When tetragonal ScRh2B2 (scandium rhodium boride) (space group I4/mmm) is calculated with r²SCAN, the σ_abs/V for a small spherical nanoparticle in water at λ = 400–700 nm is 17 μm²/μm³ and the σ_abs/V for a small spherical nanoparticle in water at λ = 700–1350 nm is 5.2 μm²/μm³.
We ran r²SCAN on alpha-V3S and found that its σ_abs/V for a small spherical nanoparticle in water at λ = 400–700 nm is 10 μm²/μm³ and its σ_abs/V for a small spherical nanoparticle in water at λ = 700–1350 nm is 3.1 μm²/μm³.
When monoclinic PdTe2Se2 (space group C2/m) is calculated with r²SCAN+rVV10, the σ_abs/V for a small spherical nanoparticle in water at λ = 400–700 nm is 28 μm²/μm³ and the σ_abs/V for a small spherical nanoparticle in water at λ = 700–1350 nm is 5.5 μm²/μm³.
When cubic NaCu3V4O12 (sodium copper vanadium oxide) (space group Im-3) is calculated with r²SCAN, the σ_abs/V for a small spherical nanoparticle in water at λ = 400–700 nm is 15 μm²/μm³ and the σ_abs/V for a small spherical nanoparticle in water at λ = 700–1350 nm is 9.6 μm²/μm³.
When Zr3SnO (space group Cmcm) is calculated with r²SCAN, the σ_abs/V for a small spherical nanoparticle in water at λ = 400–700 nm is 16 μm²/μm³ and the σ_abs/V for a small spherical nanoparticle in water at λ = 700–1350 nm is 5.8 μm²/μm³.
When monoclinic La4GeSbS2 (space group P2/m) is calculated with r²SCAN+rVV10, the σ_abs/V for a small spherical nanoparticle in water at λ = 400–700 nm is 14 μm²/μm³ and the σ_abs/V for a small spherical nanoparticle in water at λ = 700–1350 nm is 7.8 μm²/μm³.
We ran r²SCAN on cubic intermetallic ScPdAuSn (space group F-43m) and found that its σ_abs/V for a small spherical nanoparticle in water at λ = 400–700 nm is 22 μm²/μm³ and its σ_abs/V for a small spherical nanoparticle in water at λ = 700–1350 nm is 3.7 μm²/μm³.
We ran r²SCAN on orthorhombic intermetallic ScAg3In (space group Cmcm) and found that its σ_abs/V for a small spherical nanoparticle in water at λ = 400–700 nm is 16 μm²/μm³ and its σ_abs/V for a small spherical nanoparticle in water at λ = 700–1350 nm is 4.8 μm²/μm³.
When Y2AgO2 (space group I4/mmm) is calculated with r²SCAN, the σ_abs/V for a small spherical nanoparticle in water at λ = 400–700 nm is 30 μm²/μm³ and the σ_abs/V for a small spherical nanoparticle in water at λ = 700–1350 nm is 15 μm²/μm³.
When ZrAuGa (space group P-6m2) is calculated with r²SCAN, the σ_abs/V for a small spherical nanoparticle in water at λ = 400–700 nm is 12 μm²/μm³ and the σ_abs/V for a small spherical nanoparticle in water at λ = 700–1350 nm is 3.4 μm²/μm³.
We ran r²SCAN on tetragonal intermetallic Y3MgIr2 (space group P4/mmm) and found that its σ_abs/V for a small spherical nanoparticle in water at λ = 400–700 nm is 23 μm²/μm³ and its σ_abs/V for a small spherical nanoparticle in water at λ = 700–1350 nm is 6.8 μm²/μm³.
When monoclinic intermetallic Cu3Ag (space group C2/m) is calculated with r²SCAN, the σ_abs/V for a small spherical nanoparticle in water at λ = 400–700 nm is 31 μm²/μm³ and the σ_abs/V for a small spherical nanoparticle in water at λ = 700–1350 nm is 0.79 μm²/μm³.
We ran r²SCAN on tetragonal intermetallic MgRuIn4 (space group I4/mcm) and found that its σ_abs/V for a small spherical nanoparticle in water at λ = 400–700 nm is 12 μm²/μm³ and its σ_abs/V for a small spherical nanoparticle in water at λ = 700–1350 nm is 5.5 μm²/μm³.
We ran r²SCAN on tetragonal intermetallic Sr2Pt4CuAl3 (space group P-4m2) and found that its σ_abs/V for a small spherical nanoparticle in water at λ = 400–700 nm is 26 μm²/μm³ and its σ_abs/V for a small spherical nanoparticle in water at λ = 700–1350 nm is 5.2 μm²/μm³.
We ran r²SCAN on orthorhombic intermetallic BaLaAu2 (space group Pmn21) and found that its σ_abs/V for a small spherical nanoparticle in water at λ = 400–700 nm is 30 μm²/μm³ and its σ_abs/V for a small spherical nanoparticle in water at λ = 700–1350 nm is 6.9 μm²/μm³.
When rhombohedral intermetallic Ba2Pt (space group R-3m) is calculated with r²SCAN+rVV10, the σ_abs/V for a small spherical nanoparticle in water at λ = 400–700 nm is 30 μm²/μm³ and the σ_abs/V for a small spherical nanoparticle in water at λ = 700–1350 nm is 12 μm²/μm³.
When orthorhombic intermetallic Cu4Au4Zn3 (space group Immm) is calculated with r²SCAN, the σ_abs/V for a small spherical nanoparticle in water at λ = 400–700 nm is 27 μm²/μm³ and the σ_abs/V for a small spherical nanoparticle in water at λ = 700–1350 nm is 1.2 μm²/μm³.
We ran r²SCAN on BaRh3Si2 (space group Imma) and found that its σ_abs/V for a small spherical nanoparticle in water at λ = 400–700 nm is 18 μm²/μm³ and its σ_abs/V for a small spherical nanoparticle in water at λ = 700–1350 nm is 6.2 μm²/μm³.
When tetragonal CeCoGe3 (cerium cobalt germanide) (space group I4mm) is calculated with r²SCAN, the σ_abs/V for a small spherical nanoparticle in water at λ = 400–700 nm is 12 μm²/μm³ and the σ_abs/V for a small spherical nanoparticle in water at λ = 700–1350 nm is 3.8 μm²/μm³.
When Chevrel-phase Mo6PrSe8 is calculated with r²SCAN, the σ_abs/V for a small spherical nanoparticle in water at λ = 400–700 nm is 6.6 μm²/μm³ and the σ_abs/V for a small spherical nanoparticle in water at λ = 700–1350 nm is 1.4 μm²/μm³.
When rhombohedral SrHf4S8 (strontium hafnium sulfide) (space group R-3m) is calculated with r²SCAN, the σ_abs/V for a small spherical nanoparticle in water at λ = 400–700 nm is 2.9 μm²/μm³ and the σ_abs/V for a small spherical nanoparticle in water at λ = 700–1350 nm is 17 μm²/μm³.
When Co8IrS8 (space group Fm-3m) is calculated with r²SCAN, the σ_abs/V for a small spherical nanoparticle in water at λ = 400–700 nm is 15 μm²/μm³ and the σ_abs/V for a small spherical nanoparticle in water at λ = 700–1350 nm is 4.6 μm²/μm³.
When tetragonal ScCoRuSi2 (scandium cobalt ruthenium silicide) (space group I-4m2) is calculated with r²SCAN, the σ_abs/V for a small spherical nanoparticle in water at λ = 400–700 nm is 17 μm²/μm³ and the σ_abs/V for a small spherical nanoparticle in water at λ = 700–1350 nm is 6.5 μm²/μm³.
We ran r²SCAN on Au2AgIn (space group Fm-3m) and found that its σ_abs/V for a small spherical nanoparticle in water at λ = 400–700 nm is 16 μm²/μm³ and its σ_abs/V for a small spherical nanoparticle in water at λ = 700–1350 nm is 2.8 μm²/μm³.
When Co4Au2Si7 (space group C2/m) is calculated with r²SCAN, the σ_abs/V for a small spherical nanoparticle in water at λ = 400–700 nm is 14 μm²/μm³ and the σ_abs/V for a small spherical nanoparticle in water at λ = 700–1350 nm is 5.9 μm²/μm³.
We ran r²SCAN on orthorhombic MgNbB4 (magnesium niobium boride) (space group Immm) and found that its σ_abs/V for a small spherical nanoparticle in water at λ = 400–700 nm is 18 μm²/μm³ and its σ_abs/V for a small spherical nanoparticle in water at λ = 700–1350 nm is 6.0 μm²/μm³.
We ran r²SCAN on orthorhombic intermetallic DyCd3 (space group Cmcm) and found that its σ_abs/V for a small spherical nanoparticle in water at λ = 400–700 nm is 20 μm²/μm³ and its σ_abs/V for a small spherical nanoparticle in water at λ = 700–1350 nm is 5.1 μm²/μm³.
We ran r²SCAN on monoclinic intermetallic Ca2MgPt2Sn3 (space group Cm) and found that its σ_abs/V for a small spherical nanoparticle in water at λ = 400–700 nm is 16 μm²/μm³ and its σ_abs/V for a small spherical nanoparticle in water at λ = 700–1350 nm is 6.4 μm²/μm³.
We ran r²SCAN on cubic Sc3Ni20B6 (scandium nickel boride) (space group Fm-3m) and found that its σ_abs/V for a small spherical nanoparticle in water at λ = 400–700 nm is 15 μm²/μm³ and its σ_abs/V for a small spherical nanoparticle in water at λ = 700–1350 nm is 4.8 μm²/μm³.
When orthorhombic Rh3GeBi2 (space group Cmc21) is calculated with r²SCAN, the σ_abs/V for a small spherical nanoparticle in water at λ = 400–700 nm is 13 μm²/μm³ and the σ_abs/V for a small spherical nanoparticle in water at λ = 700–1350 nm is 4.7 μm²/μm³.
We ran r²SCAN+rVV10 on cubic AgIn5Te8 (silver indium telluride) (space group F-43m) and found that its σ_abs/V for a small spherical nanoparticle in water at λ = 400–700 nm is 6.2 μm²/μm³ and its σ_abs/V for a small spherical nanoparticle in water at λ = 700–1350 nm is 2.1 μm²/μm³.
We ran r²SCAN on cubic intermetallic PdPtIn2 (space group Fm-3m) and found that its σ_abs/V for a small spherical nanoparticle in water at λ = 400–700 nm is 27 μm²/μm³ and its σ_abs/V for a small spherical nanoparticle in water at λ = 700–1350 nm is 3.5 μm²/μm³.